| Formula | Space group | Case | Functional | Remark | Result |
|---|---|---|---|---|---|
| Na₂AgSb | Cmcm | - | HSE06 hybrid DFT | - | computed energy gap 1.0 eV |
| La₃H₂FCl₆ | Cm | - | rVV10 | - | ΔEf -2.4 eV atom⁻¹ |
| L12 ZrRh₃ | - | +3.6% isotropic strain within the (111) plane | PET-MAD-S 1.6 (machine-learned potential) | - | strain energy 47.78 meV/atom; average in-plane stress (tensile positive) 12.78 GPa |
| K₂NaRhH₆ | P3̄m1 | - | HSE06 hybrid DFT | - | electron effective mass m* 0.74 m₀ |
| YTiGe | P4/nmm | - | WC | doubtful: it includes the strain energy of another functional's geometry | ΔEf -0.8 eV atom⁻¹ |
| GaNbO4 | P2/c | - | HSE06 hybrid DFT | - | computed energy gap 4.7 eV |
| Ba₃Zn₂Sb₄ | C2/m | - | DFT (PBEsol) | - | ΔEf -0.8 eV atom⁻¹ |
| CuBSSe | I2₁2₁2₁ | - | DFT (PBEsol) | - | ΔEf -0.3 eV atom⁻¹ |
| YCrF₆ | Fm3̄m | lattice parameters set to YTiF₆ values | HSE06 hybrid DFT | - | computed energy gap 5.6 eV |
| TlInS₂ | R3m | - | r2SCAN meta-GGA | - | ΔEf -0.7 eV atom⁻¹ |
| CdRh2Sn | Fm-3m | - | mBEEF | - | ΔEf -0.4 eV atom⁻¹ |
| PtPdSi | F4̄3m | - | DFT (PBEsol) | - | bulk modulus 209 GPa |